- Sn4Te3S (Pmn21): r²SCAN+SOC spin splitting of the valence band 0.00 meV, magnitude of the conduction-band spin splitting 73 meV
- PbAl2Si2O8 feldspar: r²SCAN+SOC spin splitting of the valence band 0.00 meV, valence-band spin-splitting strength αv 0.00 eV Å, magnitude of the conduction-band spin splitting 0.00 meV, CB spin-splitting coefficient α 0.00 eV Å
- K2Ce(PO4)2 (P21/c, #14): r²SCAN+SOC spin splitting of the valence band 0.00 meV, valence-band spin-splitting strength αv 0.00 eV Å, magnitude of the conduction-band spin splitting 0.00 meV, CB spin-splitting coefficient α 0.00 eV Å
- Mg7SBr12 (R-3, #148): r²SCAN+SOC spin splitting of the valence band 0.00 meV, valence-band spin-splitting strength αv 0.00 eV Å, magnitude of the conduction-band spin splitting 0.00 meV, CB spin-splitting coefficient α 0.00 eV Å
- Ba5Ag2F12 (C2/m): r²SCAN+SOC spin splitting of the valence band 0.00 meV, valence-band spin-splitting strength αv 0.00 eV Å, magnitude of the conduction-band spin splitting 0.00 meV, CB spin-splitting coefficient α 0.00 eV Å
- potassium thallium indium chloride (KTlIn2Cl4) (P2/m, #10): r²SCAN+SOC spin splitting of the valence band 0.00 meV, valence-band spin-splitting strength αv 0.00 eV Å, magnitude of the conduction-band spin splitting 0.00 meV, CB spin-splitting coefficient α 0.00 eV Å
- KSn2Se4 (Cm): r²SCAN+SOC spin splitting of the valence band 14 meV, magnitude of the conduction-band spin splitting 0.00 meV, CB spin-splitting coefficient α 0.08 eV Å
- hexagonal lanthanum sesquioxide (P-3m1, #164): r²SCAN+SOC spin splitting of the valence band 0.00 meV, valence-band spin-splitting strength αv 0.00 eV Å, magnitude of the conduction-band spin splitting 0.00 meV, CB spin-splitting coefficient α 0.00 eV Å
- actinium cadmium osmium oxide (Ac2CdOsO8) (P-1, #2): r²SCAN+SOC spin splitting of the valence band 0.00 meV, valence-band spin-splitting strength αv 0.00 eV Å, magnitude of the conduction-band spin splitting 0.00 meV, CB spin-splitting coefficient α 0.00 eV Å
- Pb4SeBr6 (Imm2, #44): r²SCAN+SOC spin splitting of the valence band 31 meV, magnitude of the conduction-band spin splitting 27 meV, CB spin-splitting coefficient α 0.40 eV Å
- lead palladium uranium oxide (PbPdUO6) (P-31c, #163): r²SCAN+SOC spin splitting of the valence band 0.00 meV, valence-band spin-splitting strength αv 0.00 eV Å, magnitude of the conduction-band spin splitting 0.00 meV, CB spin-splitting coefficient α 0.00 eV Å
- Cs4Os2OCl10 (Pbca): r²SCAN+SOC spin splitting of the valence band 0.00 meV, valence-band spin-splitting strength αv 0.00 eV Å, magnitude of the conduction-band spin splitting 0.00 meV, CB spin-splitting coefficient α 0.00 eV Å
- strontium zinc antimonide (SrZnSb) (C2/m, #12): r²SCAN+SOC spin splitting of the valence band 0.00 meV, valence-band spin-splitting strength αv 0.00 eV Å, magnitude of the conduction-band spin splitting 0.00 meV, CB spin-splitting coefficient α 0.00 eV Å
- β-thallium(I) tellurite: r²SCAN+SOC spin splitting of the valence band 0.00 meV, valence-band spin-splitting strength αv 0.00 eV Å, magnitude of the conduction-band spin splitting 0.00 meV, CB spin-splitting coefficient α 0.00 eV Å
- AcBi2O4Br (P4/mmm): r²SCAN+SOC spin splitting of the valence band 0.00 meV, valence-band spin-splitting strength αv 0.00 eV Å, magnitude of the conduction-band spin splitting 0.00 meV, CB spin-splitting coefficient α 0.00 eV Å
- K4P2S6 (P21/c, #14): r²SCAN+SOC spin splitting of the valence band 0.00 meV, valence-band spin-splitting strength αv 0.00 eV Å, magnitude of the conduction-band spin splitting 0.00 meV, CB spin-splitting coefficient α 0.00 eV Å